First-principles data

formula  symmetry  case  method  remark  result
Li2CdGe  Fm-3m, #225  -  DFT (LDA)  -  elastic constant C44 56.64 GPa; Poisson's ratio (Voigt–Reuss–Hill average) 0.283
Co3Ag2Cu2  I4mm, #107  -  EAM (force field)  -  elastic constant C44 65.45 GPa; Poisson's ratio (Voigt–Reuss–Hill average) 0.357; speed of sound (longitudinal, polycrystalline) 4.523 km s⁻¹; vt (polycrystal) 2.133 km s⁻¹; θD from the mean sound velocity 301.3 K
Ni7AlGe2  I4/mmm  -  PET-OMat-S (machine-learned potential)  -  elastic constant C44 86.24 GPa; Poisson's ratio (Voigt–Reuss–Hill average) 0.349; speed of sound (longitudinal, polycrystalline) 5.504 km s⁻¹; vt (polycrystal) 2.648 km s⁻¹; θD from the mean sound velocity 381.1 K
Cs3OsO4  I4/mmm, #139  -  PET-OMat-S (machine-learned potential)  -  elastic constant C44 2.98 GPa; Poisson's ratio (Voigt–Reuss–Hill average) 0.366
Cr3NbV2N6  P3m1, #156  -  PET-OMat-S (machine-learned potential)  -  elastic constant C44 139.0 GPa; Poisson's ratio (Voigt–Reuss–Hill average) 0.319; speed of sound (longitudinal, polycrystalline) 7.936 km s⁻¹; vt (polycrystal) 4.095 km s⁻¹; θD from the mean sound velocity 653.2 K
TiVSi  P4/nmm, #129  on the lattice of HfVSi  SevenNet-0 (machine-learned potential)  -  elastic constant C44 52.80 GPa; Poisson's ratio (Voigt–Reuss–Hill average) 0.371
InCuO  R-3m, #166  -  MACE-MPA-0 (machine-learned potential)  doubtful: it relaxed to a cell whose proportions differ from the given one's by over 8%  elastic constant C44 2.22 GPa; Poisson's ratio (Voigt–Reuss–Hill average) 0.444
ordered In0.5Al0.5BN2  I-42m, #121  -  MACE-MPA-0 (machine-learned potential)  -  elastic constant C44 120.9 GPa; Poisson's ratio (Voigt–Reuss–Hill average) 0.290; Vickers hardness HV from an empirical formula 16.58 GPa; speed of sound (longitudinal, polycrystalline) 8.662 km s⁻¹; vt (polycrystal) 4.711 km s⁻¹; θD from the mean sound velocity 746.6 K
SiS2  P42/nmc, #137  -  MACE-MPA-0+D3(BJ) (machine-learned potential)  -  elastic constant C44 11.74 GPa; Poisson's ratio (Voigt–Reuss–Hill average) 0.266
Y4AlS3  I4/mmm  -  PET-OMat-S (machine-learned potential)  -  elastic constant C44 29.24 GPa; Poisson's ratio (Voigt–Reuss–Hill average) 0.257; speed of sound (longitudinal, polycrystalline) 5.506 km s⁻¹; vt (polycrystal) 3.148 km s⁻¹; θD from the mean sound velocity 368.0 K
LaYBiO2  P4/mmm, #123  -  MACE-MPA-0 (machine-learned potential)  -  elastic constant C44 7.07 GPa; Poisson's ratio (Voigt–Reuss–Hill average) 0.376
MnIrCoPb  F-43m, #216  -  hybrid DFT (HSE06)  -  elastic constant C44 81.91 GPa; max. atomic spin moment ms 4.186 Bohr magnetons; Poisson's ratio (Voigt–Reuss–Hill average) 0.330; speed of sound (longitudinal, polycrystalline) 3.929 km s⁻¹; vt (polycrystal) 1.979 km s⁻¹; θD from the mean sound velocity 262.5 K
Au2Cu7Sn3  P3m1, #156  -  SevenNet-0 (machine-learned potential)  -  elastic constant C44 10.70 GPa; Poisson's ratio (Voigt–Reuss–Hill average) 0.423; speed of sound (longitudinal, polycrystalline) 3.288 km s⁻¹; vt (polycrystal) 1.199 km s⁻¹; θD from the mean sound velocity 158.9 K
Ta8Cr  I4/mmm, #139  -  PET-OMat-S (machine-learned potential)  -  elastic constant C44 35.05 GPa; Poisson's ratio (Voigt–Reuss–Hill average) 0.403; speed of sound (longitudinal, polycrystalline) 3.943 km s⁻¹; vt (polycrystal) 1.588 km s⁻¹; θD from the mean sound velocity 205.9 K
PbHg4S5  I4/mmm  -  PET-OMat-S (machine-learned potential)  -  elastic constant C44 21.55 GPa; Poisson's ratio (Voigt–Reuss–Hill average) 0.337; speed of sound (longitudinal, polycrystalline) 3.210 km s⁻¹; vt (polycrystal) 1.592 km s⁻¹; θD from the mean sound velocity 187.5 K
HfScZn4  P63mc, #186  -  PET-OMAD-S (machine-learned potential)  -  elastic constant C44 49.15 GPa; Poisson's ratio (Voigt–Reuss–Hill average) 0.274; speed of sound (longitudinal, polycrystalline) 4.454 km s⁻¹; vt (polycrystal) 2.486 km s⁻¹; θD from the mean sound velocity 327.4 K
NiAgPd2Sn2  P3m1  -  MACE-MPA-0 (machine-learned potential)  -  elastic constant C44 17.99 GPa; Poisson's ratio (Voigt–Reuss–Hill average) 0.389; speed of sound (longitudinal, polycrystalline) 3.675 km s⁻¹; vt (polycrystal) 1.568 km s⁻¹; θD from the mean sound velocity 205.1 K
B2 VRu  Pm-3m  -  BEEF-vdW  -  elastic constant C44 100.0 GPa; Poisson's ratio (Voigt–Reuss–Hill average) 0.356; speed of sound (longitudinal, polycrystalline) 6.159 km s⁻¹; vt (polycrystal) 2.910 km s⁻¹; θD from the mean sound velocity 408.1 K
ordered Na0.5Rb0.5LaO2  P-6m2, #187  -  MACE-MPA-0 (machine-learned potential)  doubtful: the cell is unstable against strain in DFT  elastic constant C44 2.05 GPa; Poisson's ratio (Voigt–Reuss–Hill average) 0.381
Zr4FeCu3  P4/mmm, #123  -  SevenNet-0 (machine-learned potential)  doubtful: it relaxed to a cell whose proportions differ from the given one's by over 8%  elastic constant C44 36.36 GPa; Poisson's ratio (Voigt–Reuss–Hill average) 0.410; speed of sound (longitudinal, polycrystalline) 4.607 km s⁻¹; vt (polycrystal) 1.802 km s⁻¹; θD from the mean sound velocity 236.0 K
La2GeBr2  R-3m, #166  -  PET-OMAD-S+D3(BJ) (machine-learned potential)  -  elastic constant C44 11.50 GPa; Poisson's ratio (Voigt–Reuss–Hill average) 0.373
Co3PtNi2  P3m1  -  MACE-MPA-0 (machine-learned potential)  -  elastic constant C44 90.16 GPa; Poisson's ratio (Voigt–Reuss–Hill average) 0.284; speed of sound (longitudinal, polycrystalline) 5.519 km s⁻¹; vt (polycrystal) 3.029 km s⁻¹; θD from the mean sound velocity 438.3 K
Hf2Mn3Ga  R-3m, #166  -  PET-OMat-S (machine-learned potential)  -  elastic constant C44 68.80 GPa; Poisson's ratio (Voigt–Reuss–Hill average) 0.307; speed of sound (longitudinal, polycrystalline) 4.662 km s⁻¹; vt (polycrystal) 2.460 km s⁻¹; θD from the mean sound velocity 335.3 K
RuCuC5N6O  I4mm, #107  -  PET-OMat-S (machine-learned potential)  -  elastic constant C44 3.88 GPa; Poisson's ratio (Voigt–Reuss–Hill average) 0.327